Computed values

Q: What does PBE+D3(BJ) give for a neutral interstitial hydrogen atom (H_i) in zinc silicon nitride (space group R3m) (28-atom cell, from the pure elements)?
A: The E_form is 1.4 eV.

Q: What does LAK give for neutral niobium on the titanium site (Nb_Ti) in niobium titanium sulfide NbTiS4 (space group P-6m2) (24-atom cell, from the pure elements) (remark: doubtful: it includes the strain energy of another functional's geometry)?
A: The E_form is 0.7 eV.

Q: What does PET-OMat-S (machine-learned potential) give for a neutral native sulfur interstitial (S_i) in rock-salt cadmium sulfide (space group Fm-3m) (32-atom cell, S-rich)?
A: The E_form is 1.5 eV.

Q: What does AM05 give for a neutral Ge vacancy (site 6 of 6) in SnSiGe2 (space group Pm) (24-atom cell, from the pure elements) (remark: doubtful: it includes the strain energy of another functional's geometry)?
A: The E_form is 1.4 eV.

Q: What does WC give for a neutral P vacancy (site 2 of 2) in Li8P2BrCl (space group P2/m) (24-atom cell, from the pure elements) (remark: doubtful: it includes the strain energy of another functional's geometry)?
A: The E_form is 3.4 eV.

Q: What does r2SCAN+D3(BJ)-ATM give for a neutral missing silicon atom (v_Si) (6-fold site) in titanium rhenium silicide TiReSi (space group P-62m) (27-atom cell, from the pure elements)?
A: The E_form is 4.8 eV.

Q: What does PET-OMat-S (machine-learned potential) give for a neutral interstitial nitrogen atom (N_i) in platinum telluride PtTe (space group R-3m) (28-atom cell, Te-rich)?
A: The E_form is 2.8 eV.

Q: What does DFT (PBE) give for a neutral missing hafnium atom (v_Hf) (site 1 of 2) in GeHf5N8 (space group I-4) (28-atom cell, from the pure elements)?
A: The E_form is 11.0 eV.

Q: What does PET-OMat-S (machine-learned potential) give for a neutral native tin interstitial (Sn_i) in Ca6SnGeO2 (space group Fm-3m) (30-atom cell, from the pure elements)?
A: The E_form is 2.2 eV.

Q: What does PET-OMat-S (machine-learned potential) give for a neutral Zr vacancy in ZrN (space group P63/mmc) (under +1.5% of biaxial strain in the (0001) plane, 36-atom cell, Zr-rich)?
A: The E_form is 4.0 eV.

Q: What does DFT-LDA give for a neutral missing selenium atom (v_Se) in zinc-blende beryllium selenide (space group F-43m) (54-atom cell, Be-rich) (remark: doubtful: it includes the strain energy of another functional's geometry)?
A: The E_form is 3.5 eV.

Q: What does DFT (PBEsol) give for a neutral missing indium atom (v_In) (site 1 of 2) in indium gallium aluminum oxide In2GaAlO6 (space group R3) (40-atom cell, from the pure elements)?
A: The E_form is 8.0 eV.

Q: What does SevenNet-0 (machine-learned potential) give for a neutral missing titanium atom (v_Ti) (site 1 of 2) in hafnium titanium nitride HfTiN2 (space group P2/m) (24-atom cell, from the pure elements)?
A: The E_form is 3.0 eV.

Q: What does DFT (PBEsol) give for neutral silicon on the germanium site (Si_Ge) (site 1 of 2) in Ge3SiO8 (space group Cmmm) (24-atom cell, from the pure elements) (remark: doubtful: it includes the strain energy of another functional's geometry)?
A: The E_form is -2.7 eV.

Q: What does PET-OMat-S (machine-learned potential) give for neutral ruthenium on the tantalum site (Ru_Ta) in Ti2TaNbRu4 intermetallic (space group P4/mmm) (32-atom cell, from the pure elements)?
A: The E_form is 1.0 eV.

Q: What does DFT (PBE) give for a neutral Al-on-Y antisite in YScAlN3 (space group P3m1) (24-atom cell, from the pure elements) (remark: doubtful: it includes the strain energy of another functional's geometry)?
A: The E_form is 1.3 eV.